First-principles data

Crystal & Symmetry & Case & Method & Remark & Result & measured \\
\hline
C14 Laves phase NbFe2 & P63/mmc & - & DFT (PBE) & - & a-axis lattice constant 4.799 Å; cell parameter along the c axis 7.846 Å; mass density 8.682 g/cm³; average nearest-neighbor distance 2.528 Å; minimum first-shell distance around Fe 2.379 Å; distance from Fe to its farthest first-shell neighbor 2.421 Å & a = 4.82, c = 7.87 Å (Laves, phase within Nd-Fe-B magnet alloy) \\
Ta2RuCo & P4/mmm & - & DFT (PBE) & not the ground state & density of states within about 0.2 eV of the Fermi energy 0.981 states/eV per atom; mean carrier speed at the Fermi energy 2.702 10⁵ m/s; spin polarisation in the vicinity of the Fermi level -14.86 %; largest local spin magnetic moment μ_spin 1.358 μB & - \\
CsRbPb2Br6 & P4/mmm & - & DFT (PBE) & - & E_form -1.48 eV/atom & - \\
AlBNAs & P-6m2 & on the lattice of AlBNP & PBE+D3(BJ) & - & average nearest-neighbor distance 1.825 Å; ⟨d⟩ from the As site to its 3 NNs 1.825 Å & - \\